Bi2MoO4(TeO3)2 (C2/c) was studied in r²SCAN+rVV10, where its average QTAIM charge of Bi equals 2.09 e, its average QTAIM charge of Mo equals 2.81 e, its average QTAIM charge of Te equals 2.39 e and its average QTAIM charge of O equals -1.18 e.
orthorhombic strontium copper uranium sulfide (Sr₂CuUS₅) (#36) was studied in r2SCAN meta-GGA, where its average QTAIM charge of Sr equals 1.55 e, its average QTAIM charge of Cu equals 0.50 e, its average QTAIM charge of U equals 2.13 e and its average QTAIM charge of S equals -1.15 e.
Na2AgRhBr6 (R3) was studied in r²SCAN+rVV10, where its average QTAIM charge of Na equals 0.87 e, its average QTAIM charge of Ag equals 0.56 e, its average QTAIM charge of Rh equals 0.72 e and its average QTAIM charge of Br equals -0.51 e.
Within r²SCAN+rVV10, monoclinic Br₈IPa₂ (#12) is found to have an average QTAIM charge of Pa of 2.33 e, an average QTAIM charge of I of -0.53 e and an average QTAIM charge of Br of -0.52 e.
cubic Pr-Os compound PrOs₂ (#227) was studied in r2SCAN meta-GGA, where its average QTAIM charge of Pr equals 1.48 e and its average QTAIM charge of Os equals -0.74 e.
rhombohedral lanthanum silver chloride (LaAg₃Cl₆) (#148) was studied in r²SCAN+rVV10, where its average QTAIM charge of Ag equals 0.63 e, its average QTAIM charge of La equals 2.10 e and its average QTAIM charge of Cl equals -0.66 e.
orthorhombic praseodymium metaphosphate (#20) was studied in r2SCAN meta-GGA, where its average QTAIM charge of Pr equals 2.43 e, its average QTAIM charge of P equals 3.89 e and its average QTAIM charge of O equals -1.57 e.
Within r²SCAN+rVV10, orthorhombic BrHTl (#71) is found to have an average QTAIM charge of Tl of 0.67 e, an average QTAIM charge of H of -0.01 e and an average QTAIM charge of Br of -0.66 e.
Within r2SCAN meta-GGA, Er6Ni2Sn (Immm) is found to have an average QTAIM charge of Er of 1.00 e, an average QTAIM charge of Ni of -1.93 e and an average QTAIM charge of Sn of -2.14 e.
Within r2SCAN meta-GGA, EuTi(BO3)2 (R-3) is found to have an average QTAIM charge of Eu of 1.83 e, an average QTAIM charge of Ti of 2.36 e, an average QTAIM charge of B of 2.42 e and an average QTAIM charge of O of -1.50 e.
Within r²SCAN+U, triclinic thallium lanthanum copper fluoride (Tl₂LaCu₃F₁₂) (#2) is found to have an average QTAIM charge of Tl of 0.91 e, an average QTAIM charge of La of 2.41 e, an average QTAIM charge of Cu of 1.54 e and an average QTAIM charge of F of -0.74 e.
tetragonal Hf-Ta-Zn compound Hf₄TaZn₃ (#123) was studied in r2SCAN meta-GGA, where its average QTAIM charge of Hf equals 1.02 e, its average QTAIM charge of Ta equals -0.85 e and its average QTAIM charge of Zn equals -1.08 e.
tetragonal calcium platinum indium phosphide (Ca₂Pt₇InP₃) (#119) was studied in r2SCAN meta-GGA, where its average QTAIM charge of Ca equals 1.45 e, its average QTAIM charge of Pt equals -0.53 e, its average QTAIM charge of In equals 1.10 e and its average QTAIM charge of P equals -0.09 e.
Within r2SCAN meta-GGA, monoclinic lithium technetium gallium hydride (Li₂TcGaH₆) (#8) is found to have an average QTAIM charge of Li of 0.89 e, an average QTAIM charge of Tc of 0.30 e, an average QTAIM charge of Ga of 0.49 e and an average QTAIM charge of H of -0.43 e.
Within r2SCAN meta-GGA, cubic magnesium palladium arsenide (MgPdAs) (#216) is found to have an average QTAIM charge of Mg of 1.62 e, an average QTAIM charge of Pd of -0.99 e and an average QTAIM charge of As of -0.63 e.
Within r2SCAN meta-GGA, tetragonal actinium molybdenum nitride (Ac₃MoN₅) (#140) is found to have an average QTAIM charge of Ac of 2.04 e, an average QTAIM charge of Mo of 2.07 e and an average QTAIM charge of N of -1.64 e.